First-principles data

Cd2AgInS4 in Cm by r2SCAN → average of the 4 shortest interatomic distances from the Cd site 2.548 Å
Cd1 S4 Te2 Zn5 in Cm, monoclinic by HSE06 → average of the 4 shortest interatomic distances from the Cd site 2.547 Å
ordered Cd0.25Zn0.75S0.25Se0.75 in Cm, monoclinic by HSE06 → average of the 4 shortest interatomic distances from the Cd site 2.604 Å
Cd2Si2Bi3Sb in C2 by PBEsol → average of the 4 shortest interatomic distances from the Cd site 2.856 Å